Compound  Space group  Case  Method  Remark  Result
CH3C(O)CHC(CH2)O adsorbed on Si-terminated IrSi(011) (axes b < a < c) precovered with 15.3 Si per nm²  -  1.57 nm² cell  optB88-vdW//rev-vdW-DF2  the same calculation in rev-vdW-DF2 missed its lab check on clean surfaces; the surface itself rearranges; an adsorbed state may be short-lived; the layer is metastable  reaction energy to form it from the gases CH4, H2O and H2 3.26 eV; ΔE_ads relative to the clean surface (positive = weaker adsorption) -0.29 eV
cubic Sc2O3  -  vacant Sc site (Va_Sc), on the Sc site with 6 O neighbours at a mean 2.12 Å, net spin 0 μB at charge -1 and 1 μB at charge -2, in a metastable form at charge -2  HISS  one charge is never the lowest (negative U); a lower electronic state was found; the carrier changes its orbital on the way; one vibration describes it poorly; from an extrapolated curve; such barriers missed their lab check, and real ones can be far lower  classical e⁻ capture barrier (CCD curve crossing, q_initial = -1) 0.05 eV
α-Ga2O3  R-3c  Mn on Ga's site, charge +1, 3 unpaired electrons, no free-carrier scattering, 1e20 defects/cm³  PBEsol (partly with r²SCAN force constants) + T-matrix and Boltzmann transport  the same calculation in r2SCAN missed its lab check on dopants that give free carriers; leaves out scattering by the defect's spin or reorientation  ⟨τ_ph-def⁻¹⟩ at 1.5 THz (mass difference only) 0.013 ns⁻¹; ⟨τ_ph-def⁻¹⟩ at 2 THz (mass difference only) 0.044 ns⁻¹; ⟨τ_ph-def⁻¹⟩ at 3 THz (mass difference only) 0.31 ns⁻¹; ⟨τ_ph-def⁻¹⟩ at 4 THz (mass difference only) 2.2 ns⁻¹; ⟨τ_ph-def⁻¹⟩ at 6 THz (mass difference only) 5.1 ns⁻¹; ⟨τ_ph-def⁻¹⟩ at 8 THz (mass difference only) 6.9 ns⁻¹
amorphous As2Se3  -  one triplet O2 molecule  rev-vdW-DF2 on r²SCAN+rVV10 geometries  not checked against measurements; a learned potential made the glass; the search can miss sites where the gas takes an electron or reacts; in some cells a lower path may be missing, or the top is approximate, as no saddle converged, or what the saddle joins is unconfirmed, or the barrier is only a lower bound for its path, or one of the path's saddles is unconfirmed, so the barrier may be too low  5-cell median of the bottleneck energy on the easiest permeation path through the glass, relative to the permeant in vacuum 0.50 eV; median migration energy E_m of 5 model cells (deepest site to the peak of the lowest-barrier path across the glass) 0.67 eV